{"formula": "gas-phase dissociation Sn(NHMe)(NEtMe) → Sn(NEtMe) + NHMe", "xc": "CCSD(T)//ωB97X-D3(BJ)", "remark": "not checked against measurements", "dissociation energy at 0 K [eV]": 2.95}
{"formula": "gas-phase dissociation CoCp(vtms) → CoCp + SiMe3(vinyl)", "case": "vtms: vinyltrimethylsilane", "xc": "PBE0-D3(BJ)//ωB97X-D3(BJ)", "remark": "not checked against measurements", "dissociation energy at 0 K [eV]": 2.04}
{"formula": "gas-phase dissociation CrO2(OiPr)2 → CrO(OiPr)2 + O", "xc": "PBE0-D3(BJ)//ωB97X-D3(BJ)", "remark": "not checked against measurements; the double hybrid and the other functionals disagree", "dissociation energy at 0 K [eV]": 4.20}
{"formula": "gas-phase dissociation InMe(OtBu) → In(OtBu) + CH3", "xc": "CCSD(T)//ωB97X-D3(BJ)", "remark": "not checked against measurements", "dissociation energy at 0 K [eV]": 0.60}